Calculated properties

We ran DFT (PBEsol) on a neutral vacant Ga site (Va_Ga) (site 2 of 4) in Sc2TiGa9 [P4/mmm] (24-atom host supercell, chemical potentials taken from the elemental phases) and found that its E_f is 0.8 eV. We ran HSE06 hybrid DFT on the (100) surface plane of GaAl4AsSb4 [Imm2] (film thickness 8.6 Å) and found that its theoretical band gap is 1.4 eV. We ran PET-OMAD-S (machine-learned potential) on As substituting for N (6-fold site) in LaTaN2O [Fmm2] (1 in 16) and found that its substitutional energy is 2.0 eV. We ran r2SCAN+rVV10 on a Pd dopant on a Mg site (Pd_Mg) in akimotoite (MgSiO3) (1 out of 8) and found that its total magnetic moment per cell is 2 μB and its maximum local spin moment is 1.323 μB. We ran HSE12s on the (110) surface plane of LaCoPdSb2 [P4/nmm] (film thickness 4.5 Å) and found that its workfunction is 4.0 eV. When a Rh dopant on a Hf site (Rh_Hf) in CdI2-type HfS2 (1 out of 9) is calculated with r2SCAN+D3(BJ), the lattice parameter along the a axis is 3.598 Å, the unit-cell edge length c is 5.765 Å, the average distance from the impurity site to the 6 nearest atoms is 2.440 Å and the relative change in volume per atom is -3.662 %. When the (010) surface plane of IrRhAl4 [C2/m] (film thickness 7.1 Å) is calculated with optB88-vdW (remark: doubtful: it includes the strain energy of another functional's geometry), the surface energy σ is 2.1 J m-2. When Te substituting for Ti in 1T-TiSe2 [P-3m1] (1 in 9) is calculated with rVV10, the substitutional energy is 3.8 eV. We ran evGW@r2SCAN on Sc3In3Ga2N8 [Cm] and found that its theoretical largest gap near E_F is 2.108 eV and its theoretical HOMO-LUMO energy gap ΔE_HL is 2.108 eV. When a Pb dopant on an Al site (Pb_Al) in 3R-CuAlO2 (1 out of 13) is calculated with r2SCAN+rVV10, the theoretical largest gap near E_F is 1.405 eV and the theoretical HOMO-LUMO energy gap ΔE_HL is 0.385 eV. When Ge3Si [Pmc21] is calculated with r2SCAN0, the theoretical largest gap near E_F is 1.461 eV and the theoretical HOMO-LUMO energy gap ΔE_HL is 1.461 eV. When SnSTe [I41md] is calculated with LAK, the density of states within about 0.4 eV of the Fermi energy is 0.279 states/eV per atom. When LaYCo2 [Amm2] is calculated with WC, the density of states within about 0.2 eV of the Fermi energy is 1.052 states/eV per atom and the average v_F is 1.695 10⁵ m/s. When TaNbCrFe [P4mm] is calculated with PET-OMat-S (machine-learned potential), the frequency of the lowest Γ-point optical mode (negative values denote imaginary frequencies) is 101.9 cm-1. When Al substituting for C in Ba3RhC3N3 [P63/m] (1 in 12) is calculated with HSE06 hybrid DFT (remark: doubtful), the theoretical largest gap near E_F is 0.788 eV and the total magnetic moment per cell is 1 μB. We ran DFT (PBEsol) on Sc6GaN7 [I4/mmm] and found that its incompressibility is 212 GPa. We ran PET-OMAD-S (machine-learned potential) on Zr2Ti2As4Te3Se [C2] and found that its v_t (polycrystal) is 2.826 km s⁻¹ and its Θ_D (elastic) is 339.7 K. We ran PBEsol+DMFT on the (110) surface plane of PtNiAl2 [Fm-3m] (film thickness 4.2 Å) and found that its largest persistent d-electron local moment in the paramagnet is 0.121 μB, its highest instantaneous on-site magnetic moment of the d electrons is 0.973 μB and its quasiparticle mass renormalization is 1.212. We ran r2SCAN meta-GGA on neutral antisite Ag on the Sn sublattice (Ag_Sn) in Ag3SnSe3 [R-3] (cell size N_atoms = 28) and found that its density of states within about 0.4 eV of the Fermi energy is 0.203 states/eV per atom. When an Al dopant on a Sn site (Al_Sn) (next to 6 Se) in Sn2Ge2S3Se5 [P3m1] (1 out of 6) is calculated with rVV10 (remark: doubtful: it relaxed to a cell whose proportions differ from the given one's by over 8%), the substitutional energy is -0.8 eV. We ran r2SCAN meta-GGA on a N dopant on a Se site (N_Se) in Ga3AlSeTe5 [Cm] (1 out of 5) and found that its substitutional energy is 2.8 eV. We ran r2SCAN meta-GGA on the (010) surface plane of Sc2FeSi2 [C2/m] (film thickness 7.9 Å) and found that its surface energy σ is 1.9 J m-2. When SrCu4Sn2 [I4/mcm] is calculated with HSE06 hybrid DFT, the density of states within about 0.4 eV of the Fermi energy is 0.236 states/eV per atom. We ran r2SCAN meta-GGA on a neutral vacant Se site (Va_Se) (next to 3 Pb and 3 Sn) in Pb3Sn3S4Se2 [P3m1] (36-atom host supercell, chemical potentials taken from the elemental phases) and found that its E_f is 1.8 eV.